Simulation summary

BeCu2GeSe3S [Cm] | r2SCAN+rVV10 | mixing enthalpy with respect to I-42m BeCu<sub>2</sub>GeS<sub>4</sub> and I-42m BeCu<sub>2</sub>GeSe<sub>4</sub>: 3.672 meV atom⁻¹